Calculated properties

We ran LDA on the (010) facet of TaNbO5 (P2_1/m, #11) (5.8 Å slab) (remark: doubtful: it includes the strain energy of another functional's geometry) and found that its surface energy per unit area is 0.93 J m⁻².